Computed values

## V_O in low-density a-InGaZnO4 (4.75 g/cm³), 168-atom supercell, sample 5
DD-PBE0 + transition-state theory with r2SCAN prefactors results
remark: a learned potential made the glass; not checked against measurements; corrected for the glass's own relaxation
log10 of the diffusivity's Arrhenius prefactor in cm²/s (charge +2, 100 to 400 °C): -1.4

## interstitial H in amorphous In-Ga oxide (In:Ga = 1:2), 180-atom sample no. 4
DD-PBE0 + transition-state theory with r2SCAN prefactors results
remark: a learned potential made the glass; the activation energy is too high, to judge by measurements
log10 of the diffusivity's Arrhenius prefactor in cm²/s (charge +1, 100 to 400 °C): -1.4

## oxygen vacancy in amorphous indium–gallium–zinc oxide (In:Ga:Zn atomic ratio 3:2:1), 174-atom supercell, sample 1
HSE06 + transition-state theory with r2SCAN prefactors results
remark: a learned potential made the glass; not checked against measurements
log10 of the diffusivity's Arrhenius prefactor in cm²/s (charge +2, 100 to 400 °C): 0.0

## oxygen vacancy in amorphous indium–gallium–zinc oxide (In:Ga:Zn atomic ratio 3:1:2), 168-atom supercell, sample 6
HSE06 + transition-state theory with r2SCAN prefactors results
remark: a learned potential made the glass; not checked against measurements; corrected for the glass's own relaxation; a lower path may be missing
log10 of the diffusivity's Arrhenius prefactor in cm²/s (charge +2, 100 to 400 °C): -0.5

## oxygen vacancy in amorphous indium–gallium–zinc oxide (In:Ga:Zn atomic ratio 1:3:2), 168-atom supercell, sample 5
HISS + transition-state theory with r2SCAN prefactors results
remark: a learned potential made the glass; not checked against measurements
log10 of the diffusivity's Arrhenius prefactor in cm²/s (charge +2, 100 to 400 °C): -0.9

## oxygen vacancy in amorphous indium–gallium–zinc oxide (In:Ga:Zn atomic ratio 10:1:1), 177-atom supercell, sample 5
HSE06 (relaxed in HSE06) + transition-state theory with r2SCAN prefactors results
remark: a learned potential made the glass; not checked against measurements
log10 of the diffusivity's Arrhenius prefactor in cm²/s (charge +2, 100 to 400 °C): -3.2

## hydrogen interstitial defect in amorphous In-Ga-Zn oxide of metal composition In:Ga:Zn = 2:1:3, 162-atom supercell, sample 1
HSE06 + transition-state theory with r2SCAN prefactors results
remark: a learned potential made the glass; the activation energy is too high, to judge by measurements
log10 of the diffusivity's Arrhenius prefactor in cm²/s (charge +1, 100 to 400 °C): -1.4

## an O vacancy in amorphous In-Ga oxide (In:Ga = 1:1), 180-atom sample no. 6
HSE06 (relaxed in HSE06) + transition-state theory with r2SCAN prefactors results
remark: a learned potential made the glass; not checked against measurements
log10 of the diffusivity's Arrhenius prefactor in cm²/s (charge +2, 100 to 400 °C): -0.2